{"compound": "AlN (aluminium nitride)", "system": "zinc atom occupying an aluminum lattice site paired with an aluminum monovacancy, μ_tot(q = +1) = 3 μB, μ_tot(q = 0) = 2 μB", "method": "DD-r2SCAN", "remark": "the same atoms are lower as another defect; the spin is unsure; may be a broken-symmetry spin state; such barriers missed their lab check, and real ones can be far lower", "non-radiative hole-capture barrier by Marcus theory, starting from charge state 0 [eV]": 0.01}
{"compound": "bixbyite In2O3", "space_group": "Ia-3", "system": "Co on In's site, on the In site with 6 O neighbours at a mean 2.18 Å, net spin 3 μB at charge +1 and 4 μB at charge 0, in a metastable form at charge +1", "method": "DD-r2SCAN", "remark": "the host also self-traps holes; such barriers missed their lab check, and real ones can be far lower", "non-radiative hole-capture barrier by Marcus theory, starting from charge state 0 [eV]": 0.00}
{"compound": "4H-carborundum", "system": "boron atom occupying a carbon lattice site paired with hydrogen in an interstitial position, at the k site of C, total magnetic moment 1 μ_B for q = -1 and 0 μ_B for q = -2", "method": "HSE06", "remark": "one charge is never the lowest (negative U); the pair isn't bound at some charges; other motions may carry the capture; the carrier moves to other atoms on the way, and a lower barrier may exist; one vibration describes it poorly; from an extrapolated curve; such barriers missed their lab check, and real ones can be far lower", "non-radiative hole-capture barrier by Marcus theory, starting from charge state -2 [eV]": 0.17}
{"compound": "monoclinic gallia", "system": "calcium atom occupying a gallium lattice site paired with an oxygen monovacancy, Ga site: 4-fold O coordination, mean distance 1.84 Å, O site: 3-fold Ga coordination, mean distance 1.91 Å, net moment 2 μB (q = +3) and 1 μB (q = +2)", "method": "DD-r2SCAN", "remark": "such barriers missed their lab check, and real ones can be far lower", "electron capture barrier from Marcus theory (initial charge state +3) [eV]": 1.57}
{"compound": "monoclinic hafnium dioxide", "system": "scandium atom occupying a hafnium lattice site paired with an oxygen monovacancy, O site with 3 Hf ligands, mean bond length 2.08 Å, net spin moment 0 μB when the charge is +1 and 1 μB when it is 0, metastable geometry at charge 0", "method": "HSE06", "remark": "such barriers missed their lab check, and real ones can be far lower", "electron capture barrier from Marcus theory (initial charge state +1) [eV]": 0.02}